First-principles data

CCSD(T)//ωB97X-D3(BJ) predicts that the gas-phase dissociative electron attachment e⁻ + InMe(vinyl) → InMe + C2H3⁻ (remark: not checked against measurements) has a thermochemical threshold at 0 K of 0.73 eV.
CCSD(T)//ωB97X-D3(BJ) predicts that the gas-phase dissociative electron attachment e⁻ + SiH3(vinyl) → SiH2(vinyl) + H⁻ (remark: not checked against measurements) has a thermochemical threshold at 0 K of 3.12 eV.
r²SCAN+rVV10 predicts that Co_2/graphene (lowest form found, unreacted with the surface) (remark: this method missed its lab check) has an Eb/n relative to isolated adatoms (positive = attractive) of 0.93 eV, an energy to remove one atom from the cluster as an isolated adatom of 1.87 eV and a binding energy per atom relative to free atoms (positive = bound) of 1.74 eV.
r2SCAN predicts that the H-N pair (Hᵢ–N_O) in alpha-Al₂O₃ (charge +1, C1 symmetry, local vibrational mode: the highest of 2, mainly a stretch of N-H) has a mode kinetic energy fraction on the defect H of 0.94, a mode kinetic energy fraction on the defect N of 0.06 and a tilt of the defect H atom's oscillation direction away from the c-axis of 42 deg.
optB88-vdW//rev-vdW-DF2 gives adsorbed SiCl₂OCH(CH₃)₂ on Si-terminated C54-TiSi₂(111) (remark: the same calculation in rev-vdW-DF2 missed its lab check) a formation energy relative to CH₄(g), H₂O(g), SiH₄(g), HCl(g) and H₂(g) of -1.77 eV.
ωB97M-V/C-PCM//B3LYP-D4 predicts that the oxidation of the Ge–Si bond in SiGe (modeled as the cluster Ge(SiH₃)(OH)₂-SiH₃) by H₂O₂ together with H₃O⁺ in water (3 further explicit waters, etchant at 1 mol/L, its parts already together, multistep oxidation) (remark: this method missed its lab check) has a Gibbs free energy of the reactant complex relative to the separated reactants at 25 °C of -1.9 kJ/mol, an IM1 Gibbs energy minus the sum of the isolated reactant Gibbs energies (bond unbroken, T = 25 °C) of 66.9 kJ/mol, a ΔG‡(TS2) with respect to the separated reactants for Ge–Si bond scission at 25 °C of 77.6 kJ/mol, a free energy of INT2 (bond broken, no replacement group bound) with respect to the isolated reactants at 25 °C of -12.9 kJ/mol, a Gibbs energy of the third transition state relative to the separated reactants (Ge-O forms, O-O breaks and 2 H transfers, 25 °C) of 42.9 kJ/mol and a G_rel of the product complex (25 °C, reference: infinitely separated reactants) of -462.0 kJ/mol.
ωB97M-V/SMD//B3LYP-D4 gives the H₃PO₄-aided reaction of Si(OH)₃-N(SiH₃)₂ (SiN cluster model) with liquid water to break the Si-N bond (3 further explicit waters, etchant at 1 mol/L, associative path) (remark: this method missed its lab check) an electronic energy of the post-reactive complex measured from the reactants at infinite separation of -67.6 kJ/mol.
LAK on r²SCAN geometries gives an O atom (of a hydroxyl; neighbours Zn at 1.99 Å (which has 4 O), In at 2.16 Å (6 O), In at 2.51 Å (6 O); H at 0.971 Å; 0.97 Å from the defect) at interstitial H (charge +1; as a hydroxyl; nearest metals Zn at 2.3 Å, In at 2.5 Å, Zn at 2.6 Å, In at 2.6 Å and In at 2.8 Å) in amorphous In-Ga-Zn oxide (In:Ga:Zn = 2:2:1) (remark: such values missed their lab check; a learned potential made the glass) an electric quadrupole coupling constant C_Q of the O-17 nucleus of -6.31 MHz and an electric-field-gradient (EFG) asymmetry η of 0.39.
r2SCAN gives a Ga atom (bonded to 4 O; 2.81 Å from the defect) at interstitial H (charge +1; as a hydroxyl; nearest metals Zn at 2.3 Å, Zn at 2.4 Å, Ga at 2.5 Å, Ga at 2.8 Å and In at 3.2 Å) in amorphous InGaZnO4 (cooled at 270 K/ps) (remark: not checked against measurements; a learned potential made the glass; without the cell's charged background, about 0.2 eV higher per unit of positive charge; with the core hole its sign may differ) an initial-state Ga 1s core-level binding energy shift relative to the Ga average in the defect-free film of 0.30 eV and an initial-state gallium 1s core-electron binding energy minus that of the same atom without the defect of 0.36 eV.
CCSD(T)//ωB97X-D3(BJ) gives the dissociative attachment process e + IrH(CO)₂ → H⁻ + Ir(CO)₂ in the gas phase (remark: not checked against measurements; includes a large, rough spin-orbit shift) a thermochemical threshold at 0 K of 2.12 eV.
r²SCAN + one-dimensional multiphonon theory with HSE06 coupling predicts that a substitutional Co impurity at the Ga site (Co_Ga) in hexagonal GaN (net spin 5 μB at charge +1 and 4 μB at charge 0) (remark: such values missed their lab check badly, and real capture can be far faster) has a direct multiphonon hole capture cross-section at 300 K, charge state 0 of 1.6e-17 cm².
ωB97M-V//ωB97X-D3(BJ) gives the gas-phase reaction HfI4 + Si(NH2)(OSiH3)3 → Hf(NHSi(OSiH3)3)I3 + HI (second reactant: a molecular model of an amino group on oxide; surface modeled: silicon oxynitride) (remark: not checked against measurements; another of the model's groups binds in the highest saddle, which may lie too low) an activation enthalpy ΔH‡ at 298 K for the singlet pathway from isolated reactants of 8.7 kJ/mol.
r²SCAN-D4//ωB97X-D3(BJ) (ωB97X-V for some structures) gives the reactant complex of the gas-phase addition RuOF4 + H2O → Ru(OH)2F4 (singlet) (remark: not checked against measurements) a relative enthalpy ΔH at 298 K (isolated reactants taken as zero) of -52.1 kJ/mol.
transition-state theory on optB88-vdW//r²SCAN+rVV10 predicts that the reaction O-H* + HfCl4 → O-HfCl3* + HCl at a full inhibitor layer of aniline (bound by aniline → C6H6N* + H*; 1.4 per nm²), less one molecule per cell, on dried amorphous SiO2, with strained, exposed Si and 1.4 free OH per nm² (1.45 nm² cell, gas at 10 Pa) (remark: not checked against measurements; one patch of a glass that a learned potential made; the slab has a lower form; with estimated vibrations) has a common logarithm of the forward reaction rate coefficient (per second, from the adsorbed state) at 250 °C of 2.4.
r²SCAN-D4//ωB97X-D3(BJ) predicts that the gas-phase dissociation MoCl(NCMe)2 → MoCl(NCMe) + MeCN (NCMe: acetonitrile) (remark: not checked against measurements; a ground state's spin is unsure) has a bond dissociation energy at 0 K of 0.34 eV.
LAK on r²SCAN geometries predicts that an O atom (bonded to 2 Ga and 1 Zn; 3.80 Å from the defect) at interstitial H (charge -1; as H on metal; nearest metals Ga at 1.5 Å, Ga at 2.7 Å, In at 2.8 Å, Ga at 3.0 Å and Ga at 3.0 Å) in amorphous 1:2:1 indium-gallium-zinc oxide (remark: such values missed their lab check; a learned potential made the glass; usually not the lowest form at this charge; includes a lasting rearrangement of the glass) has an electric quadrupole coupling constant C_Q of the O-17 nucleus of 5.31 MHz.
r²SCAN with half a core hole predicts that an O atom (neighbours Zn at 1.97 Å (which has 4 O), In at 2.14 Å (6 O), In at 2.31 Å (6 O), In at 2.51 Å (6 O)) in amorphous 3:1:1 indium-gallium-zinc oxide (defect-free, quenched sample 1, 1 eV broadening, energy scale calibrated to ZnO's measured peak) (remark: such values missed their lab check; a learned potential made the glass) has an E_onset (O K-edge, σ = 0.25 Mb) of 530.82 eV, an O K-edge absorption centroid position in the 528–548 eV window of 538.19 eV, an O K-edge NEXAFS peak position (1st of 3) of 533.5 eV, an O K-edge NEXAFS peak energy (2nd peak out of 3) of 538.9 eV and an O K-edge XAS peak energy E_peak (3rd of 3) of 544.6 eV.
RPBE//rev-vdW-DF2 gives the reaction Ru(cymene)(chd)(g) + 8 N2H4(g) → Ru(s) + 16 HCN(g) + 19 H2(g) (chd: 1,3-cyclohexadiene, cymene: p-cymene) (remark: this method missed its lab check, putting depositions too far uphill) an electronic energy change of the reaction, ΔE of 16.77 eV, a Gibbs free energy of reaction at 200 °C and 1 bar partial pressure of each gas of -6.05 eV, a Gibbs free energy of reaction at 300 °C and 1 bar partial pressure of each gas of -9.71 eV and a Gibbs free energy of reaction at 400 °C and 1 bar partial pressure of each gas of -13.43 eV.
r²SCAN-D4//ωB97X-D3(BJ) gives the gas-phase DEA pathway of GeH₂(PH₃) with GeH₂⁻ as the ionic fragment and PH₃ as the neutral fragment (remark: not checked against measurements) a thermochemical threshold at 0 K of -0.26 eV.
HISS predicts that a Si dangling bond with three C neighbors and an added O atom near the polar 4H-SiC/SiO₂ interface (0.8 Å into the 4H-SiC from interface 1, the Si face, (0001), of 4H-SiC against SiO2) (remark: one site in one model; a lower structure may be missing; the passivant also bonds to other atoms; the defect moves or rebonds away from this site; the same calculation in HSE06 missed its lab check) has a thermodynamic transition level ε(+1/-1) relative to the 4H-SiC valence band maximum of 0.91 eV.
rev-vdW-DF2 predicts that the band of the antisymmetric deformation of CH3 bonded to N (4 modes per cell) at the reacting site after the step SiMe3(NMe2) → SiMe3* + NMe2* on p(2×2) buckled-dimer reconstruction of clean Si(100) (1.2 nm² cell) (remark: not checked against measurements; the product may have lower forms) has an infrared intensity per cell for polarization perpendicular to the surface of 2.6 km/mol.
binary-encounter-Bethe (BEB) theory on Hartree-Fock orbitals with an ωB97M-V threshold gives gaseous InCpMe2 (name: (cyclopentadienyl)dimethylindium) (remark: not checked against measurements) a kiz (Maxwellian, Te = 2 eV) of 1.1e-15 m³/s, a kiz (Maxwellian, Te = 3 eV) of 6.7e-15 m³/s, a kiz (Maxwellian, Te = 5 eV) of 3.5e-14 m³/s and a kiz (Maxwellian, Te = 10 eV) of 1.6e-13 m³/s.
HSE06-D3(BJ)//r²SCAN+rVV10 gives the etch step F2(g) → F (on a further Ge) + F (on its neighbour Si and the site's own Ge), with the surface's Si-Ge (the named bond) parted (the first reaction of F2 near the Ge-Si back bond of (*Si)2(*SiF)GeF) on Si₀.₅Ge₀.₅(100)-(2×1) with its dimer atoms each bearing one F (at a site where one Si atom starts bonded to Si at 2.35, Ge at 2.39, Ge at 2.40, Ge at 2.40 Å, 1.22 nm² cell) (remark: r2SCAN+rVV10 missed its lab check on barriers; another bond may react more easily; one random arrangement of the alloy) an activation barrier relative to the adsorbed state of 0.13 eV, a TS energy relative to separated reactants of 0.09 eV, an Eb,rev of 4.78 eV and an overall barrier (largest rise from any state to a later one) of 0.13 eV.
HSE06 (partly with r²SCAN force constants) + T-matrix and Boltzmann transport predicts that a substitutional Zn impurity at the Al site (Zn_Al) in wurtzite AlN [P6₃mc] (charge -1, no free-carrier scattering, 1e20 defects/cm³, averaged over directions) (remark: the same calculation in r2SCAN missed its lab check on dopants that give free carriers; the defect's scattering is probably a little low) has a κ_lat at 300 K with boundary scattering (L = 20 nm) of 29.1 W m⁻¹ K⁻¹, a κ_lat at 300 K with boundary scattering (L = 100 nm) of 60.8 W m⁻¹ K⁻¹ and a κ_lat at 300 K with boundary scattering (L = 1000 nm) of 102 W m⁻¹ K⁻¹.